Computed values

Ba11Sr4PdO16 [I4/mmm, #139] / PBEsol / formation enthalpy -2.4 eV per atom
Ag2InBS4 [I-4, #82] / the study of doping limits (r2SCAN+rVV10, against HSE06's band edges) / n-type doping limit below the CBM 0.88 eV / p-type Fermi level limit above Ev 0.08 eV
Ca3PtN [Pnma, #62] / r²SCAN / ρ 5.15 g/cc / energy above the lowest-energy combination of other phases 37 meV/atom / crystal binding energy relative to isolated atoms 4.24 eV per atom / electronic DOS g(EF) 0.52 per eV per atom
CaZr4Se8 [R-3m] / r2SCAN+rVV10 / lowest formation energy of an AB + BA antisite defect pair 1.02 eV